Calculated properties

titanium monotelluride (TiTe) [P4/nmm], neutral missing Te atom, 32-atom cell, Ti-rich growth conditions
functional: BEEF-vdW
remark: doubtful: it includes the strain energy of another functional's geometry
formation enthalpy: 1.03 eV

Ca2RhPt3Ga4 [P-4m2], neutral missing Pt atom (4-fold site), 30-atom cell, chemical potentials of the pure elements
functional: GAM
remark: doubtful: it includes the strain energy of another functional's geometry
formation enthalpy: 1.53 eV